DFT results

| formula | system | theory | remark | Ru 3d5/2 core-level shift with respect to the substrate line [eV] | initial-state part of BE(Ru 3d5/2) − BE(substrate Ru 3d5/2) [eV] | final-state component of the Ru 3d5/2 CLS (referenced to the substrate line) [eV] |
|---|---|---|---|---|---|---|
| pristine RuAl(110) | surface Ru atom (bonded to H, 6 Al and 4 Ru, and to C of the adsorbate; 0.1 Å above the adsorbate-free surface's top heavy atom) beside intact adsorbed C2H4, θ = 1.00 nm⁻² | r²SCAN ΔSCF on r²SCAN+rVV10 geometries | its lab check passed, but had no case like this | 0.04 | 0.15 | -0.11 |